{"compound": "PtSiS", "space_group": "P213", "method": "r2SCAN+rVV10", "incompressibility [GPa]": 165}
{"compound": "orthorhombic LaInO3", "space_group": "#62", "system": "neutral O vacancy, O-rich", "method": "r²SCAN", "formation energy [eV]": 5.0}
{"compound": "ordered K1.5Li2.5Bi", "space_group": "#164", "method": "r2SCAN+rVV10", "remark": "the magnetic order is undecided", "maximum on-site magnetic moment [μB]": 0.03, "μ0M [T]": 0.02, "magnitude of the spin polarization at the Fermi level [%]": 21}
{"compound": "CsBaBi2Nb3O12", "space_group": "R32", "method": "r²SCAN", "V/N [Å3/atom]": 18}
{"compound": "ZnAlCrO4", "space_group": "#74", "method": "r2SCAN+U", "V/N [Å3/atom]": 10}
{"compound": "Sr2La2As3", "space_group": "#166", "method": "r2SCAN+rVV10", "theoretical energy band gap [eV]": 0.0}
{"compound": "Ba3As2Se6", "space_group": "#161", "method": "r2SCAN+rVV10", "volumetric mass density [g/cm^3]": 5.04, "energy relative to the most stable decomposition products [meV/atom]": 28, "energy of cohesion [eV/atom]": 4.04}
{"compound": "Ni3PtGe4(210) surface", "space_group": "#6", "system": "no spin", "method": "r²SCAN", "surface formation energy [J m⁻²]": 1.3}
{"compound": "Ni5Pt3O12", "space_group": "#148", "method": "r²SCAN", "formation energy from the elements [eV/atom]": -0.9}
{"compound": "Sc3ZrNbSnB8Bi(0001) surface", "space_group": "#156", "method": "r²SCAN", "surface formation energy [J m⁻²]": 0.2}
{"compound": "RbTaNb2O8", "space_group": "P2/c", "method": "r²SCAN", "incompressibility [GPa]": 74}
{"compound": "Th3O4Te2", "space_group": "#139", "method": "HSE", "theoretical direct band gap [eV]": 1.57}
{"compound": "Y4Ga2O9(010) surface", "space_group": "#14", "method": "r²SCAN", "surface formation energy [J m⁻²]": 1.2}
{"compound": "NaGaOS", "space_group": "#36", "method": "r2SCAN+rVV10", "formation energy from the elements [eV/atom]": -1.6}
{"compound": "CsMn6Ni4As2", "space_group": "I4/mmm", "method": "r²SCAN", "remark": "the magnetic order is undecided", "net magnetization [Bohr magnetons per atom]": 2.0}
{"compound": "La3MnSi5", "space_group": "#190", "method": "r²SCAN", "net magnetization [Bohr magnetons per atom]": 0.0}
{"compound": "ScGa3O6", "space_group": "Cm", "system": "interstitial H", "method": "r2SCAN, against HSE06's band edges", "donor ionization energy ΔED from the conduction band edge [eV]": 0.43, "acceptor energy level EA measured from the top of the valence band [eV]": 4.17, "deepest defect energy level (above the VBM or below the CBM, whichever is closer) [eV]": 0.43, "formation energy of H_i⁺ at the VBM relative to H2 gas [eV]": -2.14}
{"compound": "Mg4W3O14", "space_group": "#15", "method": "r2SCAN+U", "shear modulus G [GPa]": 60, "Young's modulus [GPa]": 157}
{"compound": "FeRuGe3", "space_group": "#116", "method": "r²SCAN", "maximum on-site magnetic moment [μB]": 0.90, "energy gain of the FM state over the most stable alternative spin configuration [meV per magnetic atom]": -7.6}
{"compound": "GaTa52Se27", "space_group": "#1", "method": "r2SCAN+D4", "volumetric mass density [g/cm^3]": 11.82, "energy relative to the most stable decomposition products [meV/atom]": 57, "density of states at the Fermi level [per eV per atom]": 0.59}
{"compound": "Mn10AlSi9N20", "space_group": "#1", "method": "r²SCAN", "volumetric mass density [g/cm^3]": 4.36, "energy relative to the most stable decomposition products [meV/atom]": 41, "energy of cohesion [eV/atom]": 5.35}
{"compound": "ordered Mg0.5Zn0.5Co", "space_group": "#139", "method": "r²SCAN", "volumetric mass density [g/cm^3]": 6.61, "energy of cohesion [eV/atom]": 3.06, "density of states at the Fermi level [per eV per atom]": 0.358}
{"compound": "Ti5VC3", "space_group": "#12", "method": "r²SCAN", "surface energy of the most stable facet and termination in the C-rich limit [J m⁻²]": 2.41, "work function of the most stable termination of the lowest-energy surface in the C-rich limit [eV]": 3.68}
{"compound": "NaSr3O3F", "space_group": "#217", "method": "GGA-PBEsol", "formation energy from the elements [eV/atom]": -2.7}